First-principles data

Calculations on tetragonal Mg₃₆RuIr₁₇ [P4/mmm, no. 123] with r²SCAN yield a total magnetic moment per atom of 0.00 μ_B/atom. Calculations on Bi11GaF36 [C2] (no spin) with r²SCAN0 yield a formation energy of -2.61 eV per atom. With r²SCAN+rVV10, we obtain for TaW7Se16 [P-6m2] a ρ of 9.11 g/cc, an energy relative to competing phases of 5 meV atom⁻¹, an energy of cohesion of 5.25 eV per atom and a DOS at the Fermi level of 0.19 per eV per atom. Calculations on a hexagonal Ti₅CuSb₃(0001) slab [P6₃/mcm, no. 193] with r²SCAN+rVV10 yield a surface energy of 1.68 J/m2. Calculations on orthorhombic Sm₃Co₂Ge₃ [Cmcm, no. 63] with r²SCAN yield a shear modulus G of 56 GPa and a modulus of elasticity in tension of 138 GPa. Calculations on As on Se's site in W3MoSe8 [P-6m2] with the study of a defect (r²SCAN+rVV10, against HSE06's band edges) yield a defect formation energy (DFE) with E_F at the center of the band gap, under defect-favoring growth conditions of 0.24 eV. Calculations on a trigonal Ti₅TaC₃(011̄1) slab [P3̄m1, no. 164] with r²SCAN yield a surface energy of 2.53 J/m2. With r²SCAN+rVV10, we obtain for monoclinic Ag₁₆Sn₇MoSe₁₆S₈ [Pm, no. 6] a volume per atom of 25.8 A^3/atom. Calculations on an orthorhombic ScRhSi(112) slab [Pnma, no. 62] with r²SCAN+rVV10 yield an electron work function of 4.10 eV. With G0W0@r²SCAN, we obtain for orthorhombic RbDyCdSe₃ [Cmcm, no. 63] (start: r²SCAN) (remark: 4f levels left out) a minimum direct gap from r²SCAN-based G₀W₀ of 3.58 eV and a lowest direct bandgap relative to the fundamental bandgap (one-shot GW from r2SCAN) of 0.00 eV. Calculations on orthorhombic Mg₂ZnSeS₂ [Cmc2₁, no. 36] with r²SCAN+rVV10 yield a ρ of 3.16 g/cc, an energy relative to competing phases of 55 meV atom⁻¹ and an energy of cohesion of 3.72 eV per atom. With r²SCAN+rVV10, we obtain for rhombohedral La₄ScTe₅ [R3̄m, no. 166] a shear modulus G of 25 GPa and a modulus of elasticity in tension of 67 GPa.